Computed values

Compound; Symmetry; Case; Method; Bulk modulus B [GPa]
AlIr2Sc; Fm-3m, cubic; same cell size and shape as ScIr2Cd; r²SCAN; 127
CsMg2Cd2As3; P-4m2; -; r²SCAN; 30